DFT results

Calculations on an H-occupied O vacancy in amorphous In-Sn oxide with In:Sn = 9:1 (averaged across sites) with HSE06 (relaxed in HSE06) (remark: a learned potential made the glass; not checked against measurements) yield a ΔE_fill per H from H2 gas, empty vacancy q = 0, filled vacancy q = +1, EF at CBM (negative = energetically favourable) of -0.72 eV and a ΔE_fill per H from H2 gas, empty vacancy q = +2, filled vacancy q = +1, EF at CBM (negative = energetically favourable) of 0.12 eV.